Q: What does PBE0-D3(BJ)//ωB97X-D3(BJ) give for the gas-phase abstraction Pt(CH3)2(cod) + CH3 → Pt(cyclo[CH2CH2CHCHCH2CHCHCH])(CH3)2 + CH4 (cod: 1,5-cyclooctadiene) (remark: the same calculation in ωB97M-V missed its lab check on transition metals' reaction enthalpies)?
A: The reaction enthalpy at 298 K is -68.0 kJ/mol.

Task: estimate the r²SCAN-D4//PBE0-D3(BJ) result for the gas-phase reaction Al(CH3CH(CH2)CH3)2(EtCp) → Al(cyclo[C(CH2)CHCHCHCH])(CH3CH(CH2)CH3)2 + CH3 (remark: not checked against measurements).
Answer: reaction enthalpy at 298 K 278.6 kJ/mol

Q: What does CCSD(T)//PBE0-D3(BJ) give for the gas-phase reaction RuCpEt(CO)2 + SiH4 → RuCpH(CO)2 + SiH3Et (remark: not checked against measurements)?
A: The reaction enthalpy at 298 K is -55.7 kJ/mol.

Q: What does ωB97M-V//ωB97X-D3(BJ) give for the gas-phase ligand exchange ZrCl4 + Al(C2H5)3 → Zr(C2H5)Cl3 + Al(C2H5)2Cl (remark: not checked against measurements)?
A: The reaction enthalpy at 298 K is 3.6 kJ/mol, the Gibbs energy of reaction at 100 °C and 1 bar is -6.9 kJ/mol, the Gibbs energy of reaction at 200 °C and 1 bar is -10.0 kJ/mol, the Gibbs energy of reaction at 300 °C and 1 bar is -13.2 kJ/mol and the Gibbs energy of reaction at 400 °C and 1 bar is -16.4 kJ/mol.

Q: What does r²SCAN-D4//ωB97X-D3(BJ) give for the formation of WHCl(CO)5 from W(CO)5 and HCl by gas-phase oxidative addition (remark: the same calculation in ωB97M-V missed its lab check on transition metals' reaction enthalpies)?
A: The reaction enthalpy at 298 K is -88.2 kJ/mol.

Task: estimate the ωB97M(2)//PBE0-D3(BJ) result for the gas-phase reaction AlBrI2 → AlBrI + I (remark: not checked against measurements).
Answer: reaction enthalpy at 298 K 326.8 kJ/mol

Task: estimate the ωB97M-V//ωB97X-D3(BJ) result for the gas-phase reaction Ru(cyclo[CHCHCHCHN])(EtCp) + SiH(NH2)3 → RuH(EtCp) + Si(NH2)3(cyclo[NCHCHCHCH]) (second reactant: a molecular model of a hydride on nitride; surface modeled: silicon nitride) (remark: not checked against measurements).
Answer: reaction enthalpy at 298 K 188.0 kJ/mol, Gibbs energy of reaction at 100 °C and 1 bar 178.6 kJ/mol, Gibbs energy of reaction at 200 °C and 1 bar 176.2 kJ/mol, Gibbs energy of reaction at 300 °C and 1 bar 173.8 kJ/mol and Gibbs energy of reaction at 400 °C and 1 bar 171.3 kJ/mol

Task: estimate the r²SCAN-D4//ωB97X-D3(BJ) result for the gas-phase ligand exchange Ti(CH3)Cl3 + AlH3 → TiHCl3 + AlH2(CH3) (remark: not checked against measurements).
Answer: reaction enthalpy at 298 K 20.2 kJ/mol

Task: estimate the PBE0-D3(BJ)//ωB97X-D3(BJ) result for the gas-phase protolysis RhCl(PF3)2 + CH3OH → Rh(CH3O)(PF3)2 + HCl (remark: the same calculation in ωB97M-V missed its lab check on transition metals' reaction enthalpies).
Answer: reaction enthalpy at 298 K 62.5 kJ/mol

Q: What does r²SCAN+rVV10//PBE0-D3(BJ) give for the gas-phase reaction cyclo[C(CH2CH3)(SiH3)CHCHCHCH] → cyclo[C(SiH3)CHCHCHCH] + C2H5?
A: The reaction enthalpy at 298 K is 264.9 kJ/mol.

Task: estimate the ωB97M-V//ωB97X-D3(BJ) result for the gas-phase reaction WCl5 + Si(NH2)3 → WCl4 + SiCl(NH2)3 (second reactant: a molecular model of a K centre, which is a threefold Si with an unpaired electron; surface modeled: silicon nitride) (remark: not checked against measurements; the pair has a much lower bound form, so the molecule may stay on the site instead; strong spin-orbit coupling is left out).
Answer: reaction enthalpy at 298 K -263.3 kJ/mol, Gibbs energy of reaction at 100 °C and 1 bar -261.5 kJ/mol, Gibbs energy of reaction at 200 °C and 1 bar -260.7 kJ/mol, Gibbs energy of reaction at 300 °C and 1 bar -259.8 kJ/mol and Gibbs energy of reaction at 400 °C and 1 bar -258.8 kJ/mol

Task: estimate the ωB97M-V//ωB97X-D3(BJ) result for the gas-phase reaction Hf(CH3O)3Cp + Si(NH2)4 → Hf(NHSi(NH2)3)(CH3O)2Cp + CH3OH (second reactant: a molecular model of an amino group; surface modeled: silicon nitride) (remark: not checked against measurements; the new group bends back onto the metal, which a surface may not allow).
Answer: reaction enthalpy at 298 K 28.5 kJ/mol, Gibbs energy of reaction at 100 °C and 1 bar 44.1 kJ/mol, Gibbs energy of reaction at 200 °C and 1 bar 47.1 kJ/mol, Gibbs energy of reaction at 300 °C and 1 bar 49.8 kJ/mol and Gibbs energy of reaction at 400 °C and 1 bar 52.4 kJ/mol

Q: What does r²SCAN-D4//PBE0-D3(BJ) give for the gas-phase reaction HfCp2Cl2 → HfCpCl2 + Cp (remark: not checked against measurements)?
A: The reaction enthalpy at 298 K is 358.9 kJ/mol.

Q: What does CCSD(T)//PBE0-D3(BJ) give for the gas-phase reaction Sc(OiPr)3 + H2O → Sc(OH)(OiPr)2 + iPrOH (remark: not checked against measurements)?
A: The reaction enthalpy at 298 K is 13.0 kJ/mol.

Q: What does r²SCAN+rVV10//PBE0-D3(BJ) give for the gas-phase reaction RhCp(CO)2 → Rh(CO)2 + Cp (remark: not checked against measurements)?
A: The reaction enthalpy at 298 K is 372.1 kJ/mol.

Q: What does CCSD(T)//ωB97X-D3(BJ) give for the gas-phase reaction HF + Si(O)(OSiH3)2 → SiF(OH)(OSiH3)2 (second reactant: a molecular model of a silanone, which is an Si=O; surface modeled: silica) (remark: not checked against measurements)?
A: The reaction enthalpy at 298 K is -339.3 kJ/mol.